HISS gives a substitutional phosphorus impurity at the hafnium site (PHf) in monoclinic HfO2 in P2_1/c, monoclinic (overall spin moment 0 μB when the defect charge is +1, 1 μB when it is 0, metastable arrangement when it is +1) (remark: one charge is never the lowest (negative U); such values missed their lab check) an optical ionization energy (vertical) for electron detrapping from charge 0 of 5.92 eV.